DFT results

GGA-PBEsol predicts that a phosphorus substitutional on carbon (P(C)) in Zr2HfCN2 [I4/mmm] (1 of 5 replaced) has a substitutional energy of 1.26 eV.
r²SCAN predicts that the (100) surface of InAl2NP2 [Imm2] (3.8 Å film) has an ionisation energy of 6.05 eV.
WC gives a (100)-oriented surface of Ga3In2AsSb4 [Imm2] (8.7 Å thick film) an electron affinity of 3.81 eV.
r²SCAN predicts that BaRh2Zn2 [I4/mmm] has a formation enthalpy of -0.32 eV atom⁻¹.
HSE predicts that a (010)-oriented surface of WScN3 [P2_1/m] (6.9 Å thick film) has an ionisation energy of 5.01 eV.
EV93 gives a (001)-oriented slab of Ni2Fe (≈9 Å thick, Fe → Pt substitution at the outermost Fe sites) a work function of 4.44 eV.
HSE gives a (100)-oriented surface of Al2Cu2Ag [P4/mbm] (10.7 Å thick film) (remark: doubtful) a work function of 4.43 eV.
PET-OMAD-S (machine-learned potential) predicts that Zn3RuHf4 [P4/mmm] has a second-order elastic constant C44 of 76.06 GPa, a ν_VRH of 0.324, a longitudinal wave speed cL in a polycrystal of 4.042 km s⁻¹, a transverse sound velocity vt of the polycrystalline aggregate of 2.061 km s⁻¹ and a θD from elastic constants of 266.3 K.
HSE predicts that BaSrIn4P4 [P2/m] has a calculated electronic band gap of 0.69 eV.
mBEEF gives a neutral Se vacancy (site 2 of 2) in Pt4SSe2Te5 [P3m1] (36-atom cell, from the pure elements) (remark: doubtful: it includes the strain energy of another functional's geometry) an E_f of 1.31 eV.
HSE gives a neutral interstitial krypton atom (Kr(i)) in ZnK2O2 [Ibam] (supercell size: 30 atoms, reference: pure elements) (remark: doubtful: it includes the strain energy of another functional's geometry) an E_f of 3.39 eV.
PET-OMAD-S (machine-learned potential) predicts that Nb3Si2 [P4/mbm] has a GH of 93.66 GPa, a VRH-averaged elastic modulus E of 238.1 GPa, a second-order elastic constant C11 of 298.8 GPa, a second-order elastic constant C12 of 126.1 GPa, a second-order elastic constant C13 of 116.3 GPa and a second-order elastic constant C33 of 252.0 GPa.
PBEsol+DMFT predicts that a (010)-oriented surface of MnB4 [Pnnm] (16.0 Å thick film) has a largest screened d-shell local moment in the paramagnetic phase of 0.461 μ_B, a largest instantaneous d-electron local moment of 1.941 μ_B and a mass enhancement m*/m of 1.731.
PET-OMAD-S (machine-learned potential) gives Ga2Ru4Sc3Hf3 [I4/mmm] a GH of 73.20 GPa, a VRH-averaged elastic modulus E of 186.8 GPa, a highest Γ-point phonon frequency of the simulation cell of 287.0 1/cm, an energy of mixing ΔE_mix (reference states: Sc3Ru2Ga and Hf3Ru2Ga, both in space group P4/mmm) of -45.02 meV atom⁻¹, a ν_VRH of 0.276 and a longitudinal wave speed cL in a polycrystal of 4.870 km s⁻¹.
r2SCAN+D3(BJ) gives a free-standing 2D crystal of VHf3S2Se6 [Cm] (1 monolayer) a DOS near EF (about ±0.2 eV) of 0.199 states/eV per atom, a spin polarization near EF of 76.25 % and a maximum site-projected spin moment of 1.273 μ_B.
DFT-LDA gives a (010)-oriented surface of AgPd5Ca6 [Cmmm] (7.4 Å thick film) a work function of 2.75 eV.
r²SCAN predicts that a germanium substitutional on gallium (Ge(Ga)) (next to 1 As and 3 Sb) in Ga2In5As3Sb4 [Cm] (1 of 6 replaced) (remark: doubtful) has a substitutional energy of 0.98 eV.
OFR2 predicts that the (101) surface of RuNi4Al5 [P4/mmm] (11.4 Å film) has a calculated electronic band gap of 0.00 eV.
OFR2 gives a chlorine substitutional on nitrogen (Cl(N)) (next to 3 Hf and 3 Zr) in TiZr4Hf3N8 [R-3m] (1 of 16 replaced) a DOS near EF (about ±0.4 eV) of 0.356 states/eV per atom.
HSE gives a (100)-oriented surface of AlGa2Fe6 [C2/m] (5.9 Å thick film) (remark: doubtful: it includes the strain energy of another functional's geometry) a surface energy per unit area of 1.68 J/m^2.
r²SCAN predicts that FrKCl2 [R-3m] has a cell parameter a of 4.697 Å and a unit-cell parameter c of 23.77 Å.
GGA-PBEsol predicts that the (100) surface of Pt8Sn [I4/mmm] (8.4 Å film) has a work function of 5.33 eV.
r²SCAN predicts that Bi substituting for Sn in Sn2WMo2S10 [P1] (1 in 4) (remark: doubtful: it includes the strain energy of another functional's geometry) has a substitutional energy of 0.61 eV.
HSE predicts that the (11-20) surface of Pb3Sn2Se2Te3 [R3m] (6.6 Å film) has an ionisation energy of 4.73 eV.
GGA-PBEsol gives a (110)-oriented surface of Al5AgNi4 [P4/mmm] (4.1 Å thick film) a work function of 4.77 eV.
rVV10 predicts that LaHI2 [Cmcm] has an atomic volume of 30.2 Å³ per atom.
BEEF-vdW gives La2RuNi3Si4 [P-4m2] a DOS near EF (about ±0.4 eV) of 0.516 states/eV per atom.
PET-OMAD-S (machine-learned potential) gives a gallium substitutional on tin (Ga(Sn)) (next to 2 Ag, 6 Cu and 4 Ni) in Sn3Cu4AgNi4 [Cm] (1 of 9 replaced) a substitutional energy of -0.43 eV.
OFR2 predicts that a neutral Ag vacancy in Mg4Ag3 [R-3] (28-atom cell) (remark: doubtful) has a DOS near EF (about ±0.4 eV) of 0.333 states/eV per atom.
r²SCAN gives a sulfur substitutional on arsenic (S(As)) in In5N2PAs2 [Cm] (1 of 6 replaced) a DOS near EF (about ±0.4 eV) of 0.107 states/eV per atom.
r²SCAN predicts that a (11-20)-oriented surface of HgCd3S2Te2 [P3m1] (10.9 Å thick film) has a calculated smallest valence-to-conduction band gap at the same k-point of 1.372 eV.
r2SCAN+rVV10 gives a free-standing 2D crystal of orthorhombic PdS2 (1 monolayer) an electron affinity of 4.31 eV.